[an independent-particle absorption spectrum (r²SCAN+rVV10, shifted to HSE06's gap)] Tl2MgSnTe4 in I-42m, tetragonal: computed height of the onset of absorption above the band gap = 0.70 eV, birefringence at 589 nm = 0.233, refractive index at 589 nm = 4.21
[r2SCAN] Li2GeTe3 in Cmc2_1, orthorhombic, gap: own, wavelength: 589, thickness: 500: computed height of the onset of absorption above the band gap = 0.53 eV, computed Kane energy of the transition across the least direct gap = 0.05 eV, refractive index at 589 nm = 3.35, birefringence at 589 nm = 0.717